We ran r2SCAN+rVV10 on rhombohedral I3Sb(0001) [No. 148] (terminated by 3 I, with 2 Sb beneath) and found that its outer atoms move out from slab middle (I) is 0.01 Å. We ran r2SCAN+rVV10 on Cl6HfMg [No. 163] and found that its exfoliation energy is 11.1 meV/Å², its exfoliation energy is 48 meV/atom and its layer ionisation energy is 8.51 eV. We ran r2SCAN with HSE06 band edges on Li(Ca) in CaFNSr [No. 160] (remark: further charges may be stable) and found that its transition level above valence band (0/-1) is 0.78 eV and its transition level below conduction band (0/-1) is 2.07 eV. When Li on Mg's site in Mg2SiSe4 [Pnma] (site 4c at 0.23 0.25 0.49, in the growth that favours it most) is calculated with r2SCAN with HSE06 band edges (remark: further charges may be stable), the formation energy with Fermi level at valence band top (charge 0) is 0.87 eV and the formation energy with Fermi level at valence band top (charge -1) is 1.28 eV. When S5V3 [No. 1] is calculated with r2SCAN, the nearest neighbours (V–S) is 2.33 Å. We ran r2SCAN with HSE06 band edges on Hf(i) in Hf2N2O [No. 139] (in the growth that favours it most) (remark: further charges may be stable) and found that its formation energy with Fermi level in mid gap is 3.04 eV. We ran r2SCAN with HSE06 band edges on N(O) in Al4O7Sr [No. 15] (site 8f at 0.19 0.45 0.1, in the growth that favours it most) and found that its formation energy with Fermi level in mid gap is 1.65 eV. When Al on Be's site in HgBeTe2 [I-42d] (in the growth that favours it most) is calculated with r2SCAN+rVV10 with HSE06 band edges, the formation energy with Fermi level at valence band top (charge +1) is -0.50 eV and the formation energy with Fermi level at valence band top (charge 0) is 1.39 eV.